Simulation summary

Calculations on Al(CH₃)₃(ads) → Al(CH₃)₂(ads) + CH₃(ads) on Ru(0001) at an acac precoverage of 2.5 nm⁻² (1.59 nm² cell, acac: acetylacetonate) with optB88-vdW//rev-vdW-DF2 (remark: the same calculation in rev-vdW-DF2 missed its lab check on clean surfaces' barriers; an adsorbed state may be short-lived; the barrier may be too low, as DFT didn't follow the whole path; the saddle is mainly another motion than the bond's breaking) yield an ETS − EIS, with the adsorbed reactant as initial state of 0.38 eV.
With r²SCAN+rVV10//rev-vdW-DF2, we obtain for the reaction cyclo[CCCH2CH2CCHCH2CH]* → cyclo[CCCH2CH2CCCH2CH]* + H* on Ir(100) (remark: the same calculation in rev-vdW-DF2 missed its lab check) an ETS − EIS, with the adsorbed reactant as initial state of 0.13 eV.
Calculations on the reaction Mo((CH3)3CN)2(N(CH3)2)2* → Mo((CH3)3CN)2(CH3NCH2)(N(CH3)2)* + H* on Mo(321) precovered with 1.8 (CH3)3CN per nm² (1.67 nm² cell) with RPBE//rev-vdW-DF2 (remark: it may split as it lands; the reactant is unbound in this method, so this means little) yield an ETS − EIS, with the adsorbed reactant as initial state of 2.06 eV.
Calculations on CH₃OH* dissociation to CH₃O* and H* on the Rh(111) surface at a Cp precoverage of 1.9 nm⁻² (1.57 nm² cell) with RPBE//rev-vdW-DF2 yield an ETS − EIS, with the adsorbed reactant as initial state of 0.94 eV and an Ea,rev (from separately adsorbed products) of 0.69 eV.
Calculations on the reaction Al(acac)(CH3)* → Al(acac)* + CH3* on Al/Cu-terminated θ-CuAl2(101) (acac: acetylacetonate) with optB88-vdW//rev-vdW-DF2 (remark: the same calculation in rev-vdW-DF2 missed its lab check) yield an ETS − EIS, with the adsorbed reactant as initial state of 1.01 eV.
With optB88-vdW//rev-vdW-DF2, we obtain for the surface reaction AlCl_ad → Al_ad + Cl_ad on the Al termination of NiAl(100) (remark: the same calculation in rev-vdW-DF2 missed its lab check) an ETS − EIS, with the adsorbed reactant as initial state of 0.50 eV and a TS energy vs. gas-phase reactant of -2.13 eV.